First-principles data

| formula | symmetry | system | method | result |
|---|---|---|---|---|
| MgHf₄In₅(101) surface | P4/mmm | 9.2 Å slab | hybrid DFT (HSE06) | WF 3.75 eV |
| ZrTi₃N₂(010) surface | Amm2 | 6.9 Å slab | DFT-PBEsol | electronic DOS in a window of about ±0.2 eV centered on the Fermi energy 0.845 states/eV per atom |